{"formula": "rhombohedral B1 O3 Tl1", "sg": "#167", "case": "(101̄4) surface plane", "xc": "band alignment (HSE06, as a correction to r2SCAN)", "CBO with respect to cubic SiC (HSE06) [eV]": -1.32, "HSE06 valence band offset (hole barrier) from cubic SiC [eV]": 1.39, "min(CBO, VBO) vs. cubic SiC (HSE06, most stable face) [eV]": -1.32}
{"formula": "spinel zinc gallate", "case": "(100) surface plane", "xc": "band alignment (HSE06, as a correction to r2SCAN)", "CBO with respect to cubic SiC (HSE06) [eV]": 1.17, "HSE06 valence band offset (hole barrier) from cubic SiC [eV]": 1.00, "min(CBO, VBO) vs. cubic SiC (HSE06, most stable face) [eV]": 1.00}
{"formula": "scheelite hafnium germanate", "case": "(001) surface plane", "xc": "band alignment (HSE06, as a correction to r2SCAN)", "CBO with respect to cubic SiC (HSE06) [eV]": 1.73, "HSE06 valence band offset (hole barrier) from cubic SiC [eV]": 2.28, "min(CBO, VBO) vs. cubic SiC (HSE06, most stable face) [eV]": 1.73}
{"formula": "monoclinic Lu2 Mo1 O6", "sg": "#15", "case": "(110) surface plane", "xc": "band alignment (HSE06, as a correction to r2SCAN)", "remark": "about 1.5 eV more on a face of like energy", "CBO with respect to cubic SiC (HSE06) [eV]": -1.25, "min(CBO, VBO) vs. cubic SiC (HSE06, most stable face) [eV]": -1.25}